{"formula": "cubic Fe2Co", "sg": "Fd-3m", "xc": "PBEsol", "remark": "without LO-TO splitting", "highest phonon wavenumber at q = 0 (without LO–TO splitting) [1/cm]": 481}
{"formula": "cubic Cs2ZnPbCl6", "sg": "Fm-3m", "xc": "r2SCAN", "ΔE_f [eV/atom]": -1.8}
{"formula": "Mg3Ni5PdSb3", "sg": "Imm2", "xc": "GAM", "average volume per atom [Å3/atom]": 15}
{"formula": "monoclinic LuSbO4", "sg": "P2/c", "xc": "PBEsol", "ε_s": 16}
{"formula": "cubic Li2O", "sg": "Fm-3m", "case": "under biaxial strain of +2.4% in the (110) plane", "experimental value": "unstrained Li2O (Fm-3m): static permittivity = 8.8 (polycrystal, 298 K)", "xc": "PBEsol", "ε_s": 8}
{"formula": "orthorhombic K3NaC4N4", "sg": "Fmm2", "xc": "r2SCAN", "volumetric mass density [g/cm3]": 1.625, "mean nearest-neighbour distance [Å]": 1.705, "lattice constant a [Å]": 8.332, "cell length b [Å]": 12.33, "lattice constant c [Å]": 9.725, "average bond length from Na to its 8 closest atoms [Å]": 2.793}
{"formula": "CdBe2S2Se", "sg": "Imm2", "xc": "PBEsol", "ΔE_f [eV/atom]": -0.8}
{"formula": "PbSi4O9", "sg": "C2", "xc": "mBJ", "calculated band-gap energy [eV]": 5.0}
{"formula": "AuCd-type MoIr", "case": "uniaxial ε_[001] = -3%, ε_⊥ = 0", "xc": "MACE-MPA-0 (machine-learned potential)", "lowest zone-centre optic mode frequency (negative when imaginary) [1/cm]": 108.2}
{"formula": "trigonal In3BN3P", "sg": "P3m1", "xc": "N12", "lowest zone-centre optic mode frequency (negative when imaginary) [1/cm]": 59.11}
{"formula": "orthorhombic Sc5AlN6", "sg": "Pmmm", "xc": "r2SCAN", "remark": "doubtful", "effective mass of electrons [m_e]": 0.29}
{"formula": "orthorhombic Li2GeSe3", "sg": "Imm2", "xc": "r2SCAN-L", "remark": "doubtful: it includes the strain energy of another functional's geometry", "ΔE_f [eV/atom]": -0.8}